Calculated properties

Task: estimate the TASK result for an O vacancy with added F near the interface of SiO2 on the polar faces of 4H-SiC (depth 0.9 Å from interface 1 into amorphous SiO2, 4H-SiC Si face (0001)) (remark: one site in one model; the same calculation in HSE06 missed its lab check).
Answer: E_t − E_v (+1/0), 4H-SiC 2.55 eV

Task: estimate the r²SCAN result for an O vacancy near the interface of Al2O3 on 4H-SiC(0001) (5.3 Å into the amorphous Al2O3 from interface 2, the C face, (000-1), of 4H-SiC against Al2O3, at a site bonded to 3 Al) (remark: one site in one model; a metastable level in HSE06; a lower structure may be missing; the same calculation in HSE06 missed its lab check).
Answer: E_t − E_v (+2/+1), 4H-SiC 2.17 eV